First-principles data

| Crystal | Symmetry | System | Theory | Remark | Top optical phonon [cm⁻¹] |
|---|---|---|---|---|---|
| Cu2 Hg1 Sn1 Te4 | I-42m | ε<sub>biax</sub> = +0.75% in the (001) plane | PET-MAD-S 1.6 (machine-learned potential) | without LO-TO splitting | 181 |
| WPt3 | Pm-3m | - | DFT-HSE06 | without LO-TO splitting | 165 |